{"compound": "Al2 B4 N5 P1", "space_group": "C222, orthorhombic", "system": "neutral Li interstitial (Li_i), 24-site supercell, all Δμ = 0 relative to the elemental phases", "method": "r2SCAN meta-GGA", "remark": "doubtful: it includes the strain energy of another functional's geometry", "E_form [eV]": 3.66}